r²SCAN+D3(BJ)-ATM predicts that a neutral P vacancy (next to 2 Al and 2 In) in In2GaAl3P6 (space group C2) (36-atom cell) (remark: doubtful: the moment doesn't fit the electron count, so bands are partly filled on this k-mesh) has a calculated largest gap near EF of 0.694 eV and a calculated electronic gap between occupied and empty levels of 0.000 eV.
HISS+SOC predicts that AcLaS4(010) (space group Cm, no. 8) (slab thickness = 7.7 Å) has a calculated electronic band gap of 2.95 eV.
r²SCAN+rVV10 gives a Ge-for-Sn substitution (Ge_Sn) (site 1 of 2) in MoReSn2S8 (space group P1, no. 1) (sublattice concentration 1/6) (remark: doubtful: the result may have an error that comes from the set-up or the analysis) a mean dopant-site bond length (CN = 6) of 2.554 Å.
DFT-HSE06 predicts that a Fe-for-Te substitution (Fe_Te) (6-fold site) in Te4O9 (space group R-3, no. 148) (sublattice concentration 1/8) (remark: doubtful: the moment doesn't fit the electron count, so bands are partly filled on this k-mesh) has a calculated largest gap near EF of 1.339 eV, a calculated electronic gap between occupied and empty levels of 0.000 eV, a net μ_spin per cell of 3 μ_B and a maximum spin magnetic moment on a single atom of 3.051 μ_B.
r²SCAN+D3(BJ) predicts that Sc5Ge3 (space group P6_3/mcm, no. 193) has a density of states within about 0.4 eV of the Fermi energy of 0.565 states/eV per atom.
DFT-HSE06 predicts that a Sb-for-Ge substitution (Sb_Ge) (site 4 of 12) in ordered Sn0.125Ge0.75Si0.125 (space group Cm, no. 8) (sublattice concentration 1/36) has an energy of substitution of 0.92 eV.
DFT-HSE06 gives InGaAl3P5(010) (space group Imm2, no. 44) (slab thickness = 7.8 Å) an average distance from each atom to its closest neighbor of 2.357 Å, an extent of the slab's atomic coordinates along the surface normal of 6.557 Å and a shortest nearest-neighbor distance of 2.326 Å.
DFT-HSE06 predicts that a Fe-for-Ir substitution (Fe_Ir) in Ir2Co3 (space group I4/mmm, no. 139) (sublattice concentration 1/10) has a maximum spin magnetic moment on a single atom of 3.477 μ_B.
DFT-HSE06 gives a Mg-for-Sn substitution (Mg_Sn) (next to 2 Si and 2 Sn) in Sn4Ge3Si5 (space group Pm, no. 6) (sublattice concentration 1/8) (remark: doubtful) an energy of substitution of 0.76 eV.
DFT-r2SCAN predicts that Pd4AuSn(110) (space group C2/m, no. 12) (slab thickness = 14.2 Å) has an average distance from each atom to its closest neighbor of 2.739 Å, an extent of the slab's atomic coordinates along the surface normal of 12.83 Å and a shortest nearest-neighbor distance of 2.646 Å.
DFT-PBEsol predicts that LaRu2SiAs (space group I4mm) has an enthalpy of formation of -0.88 eV atom⁻¹.
DFT-HSE06 predicts that CsTlTe (space group P3m1) has a calculated electronic band gap of 2.14 eV.
mBEEF gives Mg8La(110) (space group I4/mmm, no. 139) (slab thickness = 6.8 Å) (remark: doubtful: it includes the strain energy of another functional's geometry) a surface energy per unit area of 0.76 J/m2.
DFT-HSE06 gives Ca3RhGa3Ge2(10-10) (space group P-62m, no. 189) (slab thickness = 5.9 Å) an electron work function of 3.45 eV.
HSEsol predicts that Zr4C2TeSe(11-20) (space group P-6m2, no. 187) (slab thickness = 5.2 Å) has a calculated electronic band gap of 0.00 eV.
DFT-HSE06 gives SrAg4Ge2(100) (space group Cmmm, no. 65) (slab thickness = 4.4 Å) (remark: doubtful: it includes the strain energy of another functional's geometry) a surface energy per unit area of 0.85 J/m2.
DFT-r2SCAN gives Ti3Co2Cu(10-10) (space group P-3m1, no. 164) (slab thickness = 7.2 Å) (remark: doubtful) a magnetic moment per atom of 0.11 Bohr magnetons per atom.
SevenNet-l3i5 (machine-learned potential) predicts that cubic spinel zinc orthogermanate (space group Fd-3m, no. 227) has an enthalpy of formation of -1.49 eV atom⁻¹.
HSE06+D3(BJ) gives a nanosheet of HfSnSSe3 (space group Pm, no. 6) (thickness 1 layer) a calculated minimum direct energy gap of 1.361 eV.
DFT-r2SCAN gives a Bi-for-Te substitution (Bi_Te) (next to 3 Be and 1 Zn) in BeZnTe2 (space group Pmn2_1, no. 31) (sublattice concentration 1/16) an a of 4.163 Å, a lattice constant b of 8.338 Å, a c-axis lattice parameter of 5.885 Å, a mean dopant-site bond length (CN = 4) of 2.548 Å and a relative change in volume per atom of 0.254 %.
N12 gives Cs substituting for Ba in Ba2LaTaO6 (space group R-3) (12.5% Cs) a net μ_spin per cell of 0.999 μ_B and a maximum spin magnetic moment on a single atom of 0.055 μ_B.
rVV10 predicts that P substituting for S (site 5 of 8) in Sn3Pt2S8Se2 (space group P3m1) (1 in 24) has an energy of substitution of 0.72 eV.
DFT-HSE06 predicts that a Ta-for-Nb substitution (Ta_Nb) in Nb2VMo5 (space group I4/mmm, no. 139) (doped with 25% tantalum) has a density of states within about 0.4 eV of the Fermi energy of 0.503 states/eV per atom.
r²SCAN+rVV10 gives La2Fe2Al2C (space group C2/m, no. 12) a calculated electronic band gap of 0.00 eV.